compound & symmetry & system & functional & result \\
\hline
Fe4Ni2InGa & P-4m2, no. 115 & at the lattice parameters of Fe4Ni2AlGa & DFT (r2SCAN) & electronic density of states near the Fermi level (within about 0.2 eV) 0.466 states/eV per atom; electron spin polarization in an energy window around E_F -20.09 %; maximum spin magnetic moment on a single atom 2.854 μ_B \\
Mn8Co10NiPd & I4/mmm, no. 139 & - & mBEEF & electronic density of states near the Fermi level (within about 0.4 eV) 0.796 states/eV per atom; electron spin polarization in an energy window around E_F 34.30 %; maximum spin magnetic moment on a single atom 3.055 μ_B \\
NbSe2 & R3m, no. 160 & - & DFT (LDA) & electronic density of states near the Fermi level (within about 0.2 eV) 0.723 states/eV per atom \\
Cs2Hg2Br2I3Cl & Pm, no. 6 & +1.6% [001] uniaxial strain & SevenNet-0 (machine-learned potential) & E_strain 1.327 meV atom⁻¹; σ (uniaxial, tension positive) -0.028 GPa \\